First-principles data

With r2SCAN+D3(BJ), we obtain for In2H2IBr3 (space group No. 156) a calculated band gap of 0.0 eV.

Calculations on potassium hexafluoroiodate(V) (space group No. 148) with r²SCAN yield a volume of 16 Å³ per atom.

Calculations on Mg2CdZnTe4 (space group R3m) with PBEsol+D3(BJ) yield an average electron effective mass of 0.12 m₀.

Calculations on ScBaSiF (space group No. 129) ((100) biaxial strain, ε_∥ = +1.5%, ε_⊥ = 0) with r²SCAN (remark: without LO-TO splitting) yield a highest Γ-point phonon frequency of 311 cm^-1.

Calculations on chalcopyrite silver indium diselenide (-4.5% strain applied along the [110] axis) with LDA yield a lowest Γ-point phonon frequency excluding acoustic modes (imaginary reported as negative) of 26.39 cm^-1.

With PBEsol, we obtain for Pt3Ru6NbTa2 (space group No. 12) (under an applied pressure of 4 GPa) an average DOS within approximately ±0.4 eV of the Fermi level of 0.715 states/eV per atom.

With PBEsol, we obtain for CuCaGeSi2 (space group No. 107) a formation energy from the elements of -0.3 eV/atom.

Calculations on nickel diphosphide (space group No. 58) with vdW-DF3-opt2 (remark: doubtful: it includes the strain energy of another functional's geometry) yield an energy difference ΔE vs. the pyrite-type (Pa-3) polymorph of 3.92 meV atom⁻¹.

Calculations on ZnLiKO2 (space group No. 156) with WC yield a calculated lowest direct band-gap energy E_dir of 1.811 eV.

With PBEsol, we obtain for AlInMgSeS3 (space group No. 1) an average electron effective mass of 0.26 m₀.

With HSEsol, we obtain for Zr2CaTeO8 (space group No. 65) an incompressibility of 195 GPa.

With r2SCAN-L, we obtain for Pt4Nb3 (space group No. 139) an average DOS within approximately ±0.2 eV of the Fermi level of 0.629 states/eV per atom.

With MACE-MPA-0 (machine-learned potential), we obtain for Zn3Ca2Si (space group No. 166) a C44 of 36.79 GPa, a polycrystalline Poisson's ratio ν (Hill average) of 0.262, a polycrystalline longitudinal elastic wave velocity v_l of 5.001 km/s, a polycrystalline transverse sound velocity of 2.842 km/s and a θ_D from elastic constants of 350.7 K.

With PBEsol+DMFT, we obtain for Al3Ti4 (space group No. 191) ([1-100], [0001] shear strain component = +3%) a largest persistent d-electron local moment in the paramagnet of 0.154 μB, a highest instantaneous on-site magnetic moment of the d electrons of 1.656 μB and a quasiparticle mass enhancement factor m*/m_b of 1.192.

With PBEsol, we obtain for CuSrLiCl3F3 (space group No. 1) (remark: not the ground state; doubtful) a volume of 17 Å³ per atom.

Calculations on strontium orthogermanate (space group No. 11) with PBEsol yield a volume of 16 Å³ per atom.